| Formula | System | Method | Remark | Energy of the +2/+1 charge transition level above the valence-band maximum of silicon [eV] |
|---|---|---|---|---|
| N vacancy near the Si3N4-on-Si(001) interface after H addition to the defect | 0.3 Å from interface 1 on the amorphous Si3N4 side | HISS | one site in one model; a metastable level in HSE06; the passivant doesn't stay bonded at the defect; the defect moves or rebonds away from this site; includes a wider rearrangement of the stack; the same calculation in HSE06 missed its lab check | 1.18 |